Computed values

When Ti3HfSi2Ge2 [Fmmm] is calculated with DFT-LDA (remark: doubtful: it includes the strain energy of another functional's geometry), the mixing enthalpy with respect to Pmmm Ti2SiGe and Pmmm Hf2SiGe is 19.14 meV per atom.
When HfTiSiGe [Pmmm] is calculated with PET-OMat-S (machine-learned potential), the mixing enthalpy with respect to Pmmm Ti2SiGe and Pmmm Hf2SiGe is 30.61 meV per atom.